Simulation summary

- La$_2$ScO$_2$ (space group #139): HSEsol+SOC calculated E$_{gap}$ 0.00 eV